When W at the fcc Ir Σ9 (114)[1$\bar{1}$0] symmetric tilt GB (Ir substitutional site, 3.1 Å off the boundary plane, 1 solute/1.25 nm²) is calculated with DFT-r2SCAN (remark: this method missed its lab check), the solute binding energy relative to a substitutional site in bulk Ir, negative if bound is -0.08 eV.